Simulation summary

When a (1 0 0)-oriented surface of LaRhSiN (#129) (7.9 Å film) is calculated with rMGGAC, the DOS within ~0.2 eV of EF is 0.323 states/eV per atom.